First-principles data

* La2NiAlO6 (space group R-3), spins ferromagnetic: GGA-PBEsol electronic DOS in a window of about ±0.4 eV centered on the Fermi energy 0.230 states/eV per atom, spin polarization near E$_{F}$ 85.58 %, largest single-site spin moment (m$_{max}$) 0.775 Bohr magnetons
* cubic FeTl$_{12}$ (space group Im$\bar{3}$, #204): mBEEF electronic DOS in a window of about ±0.4 eV centered on the Fermi energy 0.605 states/eV per atom, spin polarization near E$_{F}$ -23.66 %, largest single-site spin moment (m$_{max}$) 3.124 Bohr magnetons